Computed values

Task: estimate the r²SCAN result for a single quintuple layer of Al2SSe2 in the α-In2Se3 type with S-Al-Se-Al-Se atomic sheets from the bottom (the polar form is the one with its fourfold metal below, in a form with sixfold metals and the middle anion off-centre, on its own relaxed lattice) (remark: not checked against measurements).
Answer: total energy referenced to the polar state 110.61 meV per 5-atom cell

Q: What does rev-vdW-DF2 give for a bilayer of HfSSe (S-Hf-Se from the bottom) on GaSe sliding from AbbA BcA to AbbA CaB stacking (bottom-up stacking notation, uppercase anions, strained into a commensurate 1×1 cell) (remark: not checked against measurements; sensitive to the choice of valence shells)?
A: The interlayer binding energy (in AbbA BcA stacking) is 17.01 meV/Å², the energy barrier for interlayer sliding away from AbbA BcA stacking is 20.09 meV per unit cell, the sliding barrier per area (out of AbbA BcA stacking) is 1.669 meV/Å², the barrier to interlayer sliding from the AbbA CaB stacking order is 6.51 meV per unit cell and the peak interlayer shear stress (out of AbbA BcA stacking) is 331 MPa.

Q: What does rev-vdW-DF2 give for the CH2CH2CH2CH2CH2CH2 ring adsorbed on Pt(111) (remark: this method missed its lab check)?
A: The adsorption energy (negative values indicate binding) is -0.76 eV and the ΔEf [CH4(g)/H2(g) reference] is 3.05 eV.

Task: estimate the LDA result for wurtzite-type ZnO with cadmium substituted on 8.33% of the cation sites ((0001) film, biaxial strain ε = +1%, one quasi-random cation arrangement in a Zn44Cd4O48 cell) (remark: not checked against measurements).
Answer: a lattice parameter 3.250 Å and c-axis length 5.133 Å

Task: estimate the collision-limit rate theory on ωB97M-V//ωB97X-D3(BJ) result for the vapor-phase ligand metathesis of MoHCl3 with BH3 giving MoH2Cl2 and BH2Cl (remark: not checked against measurements; no saddle was found, and the real rate may be far lower).
Answer: log10 P_rxn per collision (upper limit, 100 °C, high-P limit) -4.4, log10 P_rxn per collision (upper limit, 200 °C, high-P limit) -3.2, log10 P_rxn per collision (upper limit, 300 °C, high-P limit) -2.5 and log10 P_rxn per collision (upper limit, 400 °C, high-P limit) -2.0

Task: estimate the r²SCAN result for a calcium-for-titanium substitution (Ca_{Ti}) in TiSi2 [Cmcm].
Answer: q_Bader(Ca) 1.08 e, Ca magnetic moment 0 μ_B, relaxation volume 13.4 Å³, shortest calcium-silicon distance 2.66 Å and shortest calcium-titanium distance 3.29 Å

Q: What does r²SCAN give for a Zn atom (bonded to 4 O; 2.44 Å from the defect) (the lower in coupling of 2 such) at an O vacancy holding two H (charge +2; as one H on metal and a hydroxyl; the missing O was bonded to 3 In and 1 Zn; nearest metals Zn at 1.7 Å, In at 2.0 Å, In at 2.6 Å, In at 3.0 Å and In at 3.6 Å) in a-In-Zn-O (cation ratio In:Zn = 1:3) (remark: such values missed their lab check; a learned potential made the glass)?
A: The zinc-67 quadrupolar coupling C_Q is 20.6 MHz and the quadrupole asymmetry parameter η is 0.85.

Task: estimate the r2SCAN+rVV10 result for a surface Cu atom (bonded to O, and to S of the adsorbate; 0.6 Å below the adsorbate-free surface's top heavy atom) beside intact adsorbed EtSH on bare Cu2O(111) (coverage 0.81 per nm²) (remark: another termination may be more stable; the surface is metastable, as it has a lower form).
Answer: r(Cu-O) 1.86 Å and r(Cu_surf–S_ads) 2.15 Å

Task: estimate the rev-vdW-DF2 result for the band of the antisymmetric Ge-H stretch of GeH2 bonded to Ge (mixed with the antisymmetric Ge-H stretch of GeH2 bonded to two Ge; one mode per cell) at the reacting site after the step Ge2H6(g) → Ge2H5* + H* (at the two atoms of one dimer (bare Ge and bare Ge)) on bare Si(001)-2×1 (cell area 2.4 nm²) (remark: not checked against measurements; the product may have lower forms).
Answer: infrared band strength per cell for out-of-plane polarisation 62 km/mol

Q: What does r2SCAN ΔSCF on HSE06 geometries give for a Si atom (bonded to 2 O at 1.61 to 1.76 Å and 2 Si at 2.33 to 2.35 Å; 2.4 Å from the defect's centre; 0.5 Å into the Si from the interface) at an O vacancy with added H (charge +3; 0.5 Å into the amorphous HfO2 from the interface) in a stack of HfO2 on (001) silicon (remark: atoms' shifts narrowly missed their lab check; one small model of the interface; includes a wider rearrangement of the stack; atoms move off their sites; the passivant doesn't stay bonded at the defect; the frozen core made Si's shifts 12% too large in test molecules)?
A: The Si 2p XPS chemical shift from the mean binding energy inside the defect-free silicon is 2.09 eV.

Q: What does r²SCAN give for an O atom (bonded to 3 In and 1 Zn; to 4 In and 1 Zn without the defect; 2.73 Å from the defect) at an O vacancy (charge +2; the missing O was bonded to 4 In; nearest metals In at 2.2 Å, In at 2.3 Å, In at 2.4 Å, In at 2.8 Å and Zn at 3.2 Å) in a-In-Zn-O (cation ratio In:Zn = 1:1) (remark: not checked against measurements; a learned potential made the glass; without the cell's charged background, about 0.2 eV higher per unit of positive charge; with the core hole its sign may differ)?
A: The ΔEB(O 1s, initial state) with respect to the pristine-film O average is 0.35 eV and the O 1s binding energy shift without final-state effects, relative to the same atom in the absence of the defect is -0.03 eV.

Q: What does HSE06 ΔSCF on r2SCAN+rVV10 geometries give for a C atom (bonded to 3 H and N; one of 8 alike) of intact adsorbed Hf(NMe2)4 on clean GaAs(110) (0.74 nm⁻² coverage) (remark: its lab check passed, but had no case like this)?
A: The C 1s core ionization energy (relative to the vacuum level of the surface with no adsorbate, calibrated using one experimental peak) is 290.76 eV.

Q: What does optB88-vdW on rev-vdW-DF2 geometries give for an ordered monolayer of the carboxylic acid C13H10O2 (R-COOH → RCOO* + H*, R = biphenyl-4-yl, H* on a surface anion) on HfO2(001) (monoclinic, clean surface) (remark: not checked against measurements; the surface may rebuild to a lower form; a small difference, which magnifies errors; at one density or more, includes a rearrangement of the surface)?
A: The differential reaction energy per molecule from 2.53 to 3.79 molecules/nm² (negative = favorable) is -3.2 eV.

Q: What does ωB97M-V/SMD//B3LYP-D4 give for the aqueous cleavage of the Zr-O bond of Zr(OH)F2-OZr(OH)3 (a cluster model of ZrO2) by H2O2 (keeping its O-O bond) (3 further explicit waters, etchant at 1 mol/L, an alternative to the lowest path found, a path on which the metal first binds the new group) (remark: this method missed its lab check; the metal has fewer neighbors than in many solids, so may react far more easily than its film; the metal may hold too few waters; ωB97M-V's barriers on metals are below measured ones; forms with a further bridge, which can be much lower, were left out)?
A: The effective activation Gibbs energy at 25 °C (maximum rise above the lowest preceding minimum, reactants included) is 77.6 kJ/mol.

Q: What does optB88-vdW//rev-vdW-DF2 give for the reaction Mo(CH2CHCH2)Cp(CO)2* → MoCp(CO)2* + CH2CHCH2* on Mo(110) precovered with 4.6 O per nm² (surface cell area 1.75 nm²) (remark: the same calculation in rev-vdW-DF2 missed its lab check on clean surfaces' barriers; the clean surface's value is doubtful)?
A: The ΔEa,app (covered − clean), with gas-phase reference states is 0.72 eV.

Q: What does ωB97X-D3(BJ) give for the reactant complex of the gas-phase addition Nb((CH3)3CN)(N(CH3)2)3 + SiH2Cl2 → Nb(SiH2ClNC(CH3)3)(N(CH3)2)3Cl (singlet)?
A: The silicon–chlorine distance for the bond that the reaction cleaves is 2.17 Å, the silicon-chlorine bond order from Mayer analysis for the bond that the reaction breaks is 0.81, the Nb–Cl separation for the bond created by the reaction is 2.69 Å, the Mayer bond order of the new Nb–Cl bond made by the reaction is 0.44, the Si–N separation for the bond created by the reaction is 3.60 Å and the Mayer bond order of the new Si–N bond made by the reaction is 0.00.

Q: What does r²SCAN give for the polar Pca2₁ phase of ZrO2 with 6.25 cat.% Lu and compensating vacancies on 1.56% of O sites (ε = +2% (biaxial), (111) film, Zr30Lu2O63 SQS supercell, uniform P reversal along the tetragonal-mediated path) (remark: not checked against measurements; the tetragonal structure is distorted)?
A: The energy barrier to polarisation reversal, ΔEb is 20.4 meV per formula unit, the total energy change on polarization reversal with the dopant configuration frozen is 7.7 meV per formula unit and the spontaneous polarisation along c, taken as half the switched charge is 40.6 μC/cm².

Task: estimate the PBEsol on HSE06 geometries result for a technetium-for-indium substitution (Tc_{In}) in bixbyite In2O3 [Ia-3] (charge +3, spin 1/2, on the In site with 6 O at a mean 2.19 Å, about C2 symmetry, nucleus: In with 6 O at 2.10 to 2.39 Å, 3.92 Å from the atom with the most spin, mean of 2 alike) (remark: the isotropic part lacks core polarization).
Answer: ¹¹⁵In isotropic hyperfine constant 17.6 MHz and axial hyperfine parameter b for indium-115 (with A∥ = a + 2b) 0.84 MHz

Q: What does rev-vdW-DF2 give for the band of the antisymmetric N-C stretch of CH3 bonded to N (mixed with the rock of CH3 bonded to N; the higher in wavenumber of 2 such; one mode per cell) at the reacting site after the step SiMe3(NMe2) → SiMe3* + NMe2* on uncovered (110) face of tungsten (cell area 1.1 nm²) (remark: such values missed their lab check in r2SCAN+rVV10; the product may have lower forms)?
A: The ω_harm is 1071 cm^-1.

Q: What does PW6B95-D3(BJ)//ωB97X-D3(BJ) give for the gas-phase protolysis NbF4I + HI → NbF3I2 + HF (remark: the same calculation in ωB97M-V missed its lab check on activation energies)?
A: The activation enthalpy ΔH‡ at 298 K for the singlet pathway from isolated reactants is 37.1 kJ/mol.

Task: estimate the HSE06 (relaxed in HSE06) + transition-state theory with r2SCAN prefactors result for interstitial hydrogen in amorphous indium gallium zinc oxide (In:Ga:Zn = 1:1:4) (N = 156 atoms, sample 4) (remark: a learned potential made the glass; the activation energy is too high, to judge by measurements).
Answer: common logarithm of the defect's diffusion coefficient in cm² s⁻¹, charge state +1, 100 °C -14.1, common logarithm of the defect's diffusion coefficient in cm² s⁻¹, charge state +1, 200 °C -11.6 and common logarithm of the defect's diffusion coefficient in cm² s⁻¹, charge state +1, 300 °C -9.9

Task: estimate the ωB97M-V/SMD//B3LYP-D4 result for aqueous Si-N scission with H3PO4 as the etching species (SiF3-NHSi(CH3)3 cluster for SiCN) (associative pathway, 3 additional explicit waters, etchant concentration 1 mol/L) (remark: this method missed its lab check).
Answer: G_rel of the 4th intermediate (adduct, 25 °C, separated reactants as reference) -32.5 kJ/mol and ΔG of the product complex vs. separated reactants (25 °C) -61.6 kJ/mol

Q: What does optB86b-vdW give for a heterostructure of monolayer WS2 on polar monolayer CuGaP2Se6 ((2×2)/(1×1) supercell, lattice mismatch taken up by the polar layer, its dipole and Cu side facing WS2) (remark: not checked against measurements; sensitive to the choice of valence shells)?
A: The interlayer E_bind is 21.63 meV/Å^2 and the d_int (distance between the layers' facing atomic planes) is 3.320 Å.

Q: What does optB88-vdW//rev-vdW-DF2 give for the reaction Co(iPr-amd)2(g) + 2 SiH3Cl(g) → CoSi2(s) + 4 CH3CCH(g) + 2 CH3CN(g) + 8 H2(g) + N2(g) + 2 HCl(g) (iPr-amd: N,N'-diisopropylacetamidinate) (remark: this method missed its lab check, putting depositions too far uphill)?
A: The ΔEel for the reaction is 12.44 eV, the ΔG at 200 °C with each gas at 1 bar is 0.78 eV, the ΔG at 300 °C with each gas at 1 bar is -1.24 eV and the ΔG at 400 °C with each gas at 1 bar is -3.26 eV.

Q: What does harmonic transition-state theory on RPBE//rev-vdW-DF2 give for the reaction Ru(dmbd)(CO)3* → Ru(dmbd)(CO)2* + CO* on Al-terminated RuAl(100) precovered with 22.3 Ru per nm² (1.61 nm² cell, dmbd: 2,3-dimethylbutadiene) (remark: the search may have missed a lower arrangement of the layer; may be too fast, as any rise to the separated fragments isn't counted)?
A: The log10 of the reaction probability per gas-surface collision at 300 °C is 0.0.

Task: estimate the PBEsol on rescaled r2SCAN geometries result for a freestanding 5.08-nm-thick (100)-oriented thin film of TiN [Fm-3m] (number of atomic layers N = 24) (remark: this method missed its lab check on elements' work functions).
Answer: electron work function 2.97 eV

Task: estimate the HSE06 result for a near-interface C dangling-bond defect (three Si neighbors) in the polar-face SiO2/4H-SiC stack after substitution of Al for the undercoordinated atom (0.9 Å deep in 4H-SiC, interface 2, C-face (000-1) 4H-SiC/SiO2) (remark: one site in one model; its depth differs with its charge).
Answer: integrated spin density in charge state +2 0.00 μ_B, minimum bond length at the Al atom (Al–O bond), charge state +2 2.013 Å and IAO charge of the Al atom, charge state +2 0.48 e

Q: What does finite-field PBEsol give for those unreacted O-H bonds that were held in place (6 per cell) around the step O-H* + HfCl4 → O-HfCl3* + HCl on hydroxylated MgO(111), with 13.1 bridging OH per nm² (0.9 nm² cell) (remark: not checked against measurements; the product may have lower forms; each bond is taken as a local mode)?
A: The ΣI_IR of their stretches (after the step, E ∥ surface normal) is 51 km/mol.

Task: estimate the LAK on r2SCAN+rVV10 geometries result for 2H-WS2 (P63/mmc) with a substitutional Cl_S density of 5.7×10²⁰ cm⁻³ (1.56% of the S sublattice) (bulk vdW solid, neutral dopant array, undoped-host lattice parameters from r2SCAN+rVV10, site point group m, SOC off) (remark: not checked against measurements; another form is close in energy, and other methods may prefer it).
Answer: dopant scattering strength for electrons 0.01 eV from the band edge at scattering vector 1.14 Å⁻¹, as rms matrix element times cell volume 59 eV Å³

Task: estimate the harmonic transition-state theory on rev-vdW-DF2 result for the reaction SiH2Cl2* → SiH2Cl* + Cl* on Si-terminated NiSi2(111) precovered with 1.7 PF3 per nm² (1.15 nm² cell) (remark: this method missed its lab check on clean surfaces' barriers; any barrier to entering the layer is left out; only an estimate, as no saddle converged).
Answer: log10 of the reactive sticking coefficient at 300 °C, neglecting site blocking by the layer -4.6

Task: estimate the HSE06 ΔSCF result for a Hf atom (bonded to 4 O at 1.95 to 2.09 Å and 2 F at 2.11 to 2.24 Å; bonded to the added F; 0.6 Å into the amorphous HfO2 from the interface) at an O vacancy with added 2 F (charge 0; 0.8 Å into the amorphous HfO2 from the interface) in a stack of amorphous HfO2 on amorphous SiO2 (remark: atoms' shifts narrowly missed their lab check; one small model of the interface; includes a wider rearrangement of the stack; the frozen core made Hf's shifts 21% too large in test molecules).
Answer: core-level shift (CLS) of Hf 4f from its mean binding energy inside the pristine (defect-free) amorphous HfO2 0.63 eV

Q: What does PBEsol on r2SCAN geometries give for an O vacancy (2.1 Å into the amorphous Al2O3 from the electrode's outer plane; nearest its centre are O at 2.0 Å, Al at 2.1 Å and Ti at 2.3 Å) in a stack of amorphous Al2O3 between TiN(001) electrodes with 5.2 more O per nm² (remark: atoms' shifts narrowly missed their lab check; one small model of the interface; the stack has a lower, rebuilt form)?
A: The defect-induced initial-state N 1s core-level shift for one atom 3.2 Å from the defect center is 0.16 eV, the defect-induced initial-state Al 2p core-level shift for one atom 3.2 Å from the defect center is 0.58 eV, the initial-state O 1s core-electron binding energy shift (ΔCEBE) induced by the defect on one atom lying 3.3 Å from its centre, the lower in value of 2 classes at that radius is 0.29 eV and the defect-induced initial-state O 1s binding-energy shift for one atom 3.3 Å from the defect center (higher-valued of 2 site types at that distance) is 0.40 eV.